{"compound": "HfMgO₃", "space_group": "Pnma, orthorhombic", "method": "r2SCAN shifted to the HSE06 gap", "refractive index n along [100] at λ = 589 nm": 1.99, "refractive index n along [010] at λ = 589 nm": 1.96, "refractive index n in the crystallographic c direction at λ = 589 nm": 1.99}